Calculations on an O atom (bonded to 2 Ga and 2 Zn; to 2 Ga and 1 Zn without the defect; 2.74 Å from the defect) at interstitial H (charge -1; as H on metal; nearest metals Ga at 1.6 Å, Zn at 3.0 Å, In at 3.0 Å, Zn at 3.1 Å and Ga at 3.2 Å) in amorphous phase of InGaZnO4 (270 K/ps quench) with LAK on r2SCAN geometries (remark: such values missed their lab check; a learned potential made the glass; usually not the lowest form at this charge; includes a lasting rearrangement of the glass) yield a ¹⁷O NMR quadrupolar coupling parameter C_Q of -2.85 MHz.